Computed values

DD-RSH-CAM run on bixbyite In2O3, zinc in an interstitial position (remark: a further charge may be stable; a lower state may be missing; this method missed its lab check) finished: highest stable charge = 2 e, lowest stable charge = 0.00 e
PBEsol ΔSCF on r²SCAN+rVV10 geometries run on structurally distorted (100)-oriented cubic TaN with a bare surface, C atom (in C3H9Si; bonded to 3 H and Si; C-Si 1.89 Å; one of 2 alike) of reacted SiMe3Cl (split into C3H9Si (on Ta) and Cl (on Ta)), adsorbate coverage of 0.65 per nm² (remark: its lab check passed, but had no case like this; the thin slab distorts; the surface is metastable, as it has a lower form; the slab is probably too thin, so it may be 0.4 eV off; other products may be lower) finished: core-level C 1s binding energy (from the Fermi level, calibrated to one measured line) = 284.04 eV
scalar-relativistic r²SCAN run on two-atom system of uncharged Cr and I in free space, lowest of the calculated electronic states finished: highest occupied orbital energy (1.3 Å apart) = -4.92 eV, highest occupied orbital energy (1.4 Å apart) = -4.98 eV, highest occupied orbital energy (1.5 Å apart) = -4.78 eV, highest occupied orbital energy (1.6 Å apart) = -4.56 eV, highest occupied orbital energy (1.8 Å apart) = -4.48 eV, highest occupied orbital energy (2 Å apart) = -4.61 eV
r²SCAN on r²SCAN+rVV10 geometries run on bare Ir(111), intact adsorbed CF2, coverage 0.98 per nm² finished: work function with the adsorbate = 5.76 eV
HSE06 run on Hf vacancy in freestanding monolayer 1T-HfSe2 (remark: one charge is never the lowest in HSE06 (negative U); such values missed their lab check) finished: transition level above valence band (0/-1) = 1.16 eV, transition level below conduction band (0/-1) = 0.20 eV, transition level relative to the vacuum level (0/-1) = -4.97 eV, transition level above valence band (-1/-2) = 0.88 eV, transition level below conduction band (-1/-2) = 0.49 eV, transition level relative to the vacuum level (-1/-2) = -5.26 eV
transition-state theory on r²SCAN+rVV10 run on OH-terminated a-WO3 (4.1 OH/nm²) as a model for tungsten native oxide, reaction O-H* + Ru(dmpd)2 → O-Ru(dmpd)* + Hdmpd (Ru(dmpd)2 = bis(2,4-dimethylpentadienyl)ruthenium), 1.46 nm² supercell, gas pressure 10 Pa (remark: this method missed its lab check on sticking probabilities; a lower path may exist; one patch of a glass that a learned potential made; the saddle may be that of another motion) finished: log10 of the net rate per site in s⁻¹, ignoring competing reactions (150 °C) = 4.2, log10 of the net rate per site in s⁻¹, ignoring competing reactions (250 °C) = 4.1, log10 of the net rate per site in s⁻¹, ignoring competing reactions (350 °C) = 4.1, log10 of the net rate per site in s⁻¹, ignoring competing reactions (450 °C) = 4.0
r²SCAN+rVV10 run on amorphous Si3N4 with 4.3 NH2 and 4.3 NH per nm², reaction Mo(CO)6 → MoC6O6(NH2)* (in which the surface's Si-N bond parts, with what it took from the surface in brackets) at a full inhibitor layer of benzenethiol (bound by PhSH + NH2* → C6H5S* + NH3; 3.4 per nm²), 1.16 nm² cell (remark: one patch of a glass that a learned potential made; the slab has a lower form) finished: reacting O-Si distance at the transition state = 2.23 Å, reacting C-N distance at the transition state = 1.52 Å, reacting Si-N distance at the transition state = 1.98 Å
B2GP-PLYP-D3(BJ)//ωB97X-D3(BJ) run on unimolecular gas-phase decomposition of Ga(PH3) to Ga + PH3 (remark: not checked against measurements) finished: bond dissociation energy at 0 K = 0.25 eV
HSE06 (partly with r²SCAN force constants) + T-matrix and Boltzmann transport run on rutile GeO2 in P42/mnm, tetragonal, sulfur atom occupying an oxygen lattice site, uncharged defects at 1E20/cm3, mean over crystal directions (remark: the same calculation in r2SCAN missed its lab check) finished: lattice thermal conductivity at 300 K (free paths limited by boundaries to 20 nm) = 13.4 W/(m K), lattice thermal conductivity at 300 K (free paths limited by boundaries to 100 nm) = 22.6 W/(m K), lattice thermal conductivity at 300 K (free paths limited by boundaries to 1000 nm) = 33.2 W/(m K)
r2SCAN run on polar orthorhombic (Pca21) HfO2 with Sm on 12.5% of the cation sites and compensating vacancies on 3.12% of the O sites, unstressed, disorder represented by a single Hf28Sm4O62 quasirandom cell (remark: not checked against measurements) finished: lattice constant a = 5.283 Å, lattice constant b = 5.084 Å, lattice constant c = 5.141 Å
PBEsol run on Rh, substitutional titanium dopant paired with a rhodium vacancy, in the most stable geometry along its diffusion pathway (remark: a rival form or path lies close; this method missed its lab check) finished: lowest principal value of the elastic dipole (positive if it expands the crystal) = -7.8 eV, middle principal value of the elastic dipole (positive if it expands the crystal) = -6.4 eV, highest principal value of the elastic dipole (positive if it expands the crystal) = -6.2 eV
PBEsol run on Al in Fm-3m, cubic, substitutional P on the Al site at the 1/2⟨110⟩ edge dislocation, b = 1/2⟨110⟩, ξ ∥ ⟨112⟩, (111) glide plane, defect repeated periodically every 9.8 Å along the line finished: distance from P to its nearest atom (in the bulk) = 2.8 Å, Löwdin charge of P (in the bulk) = -0.01 e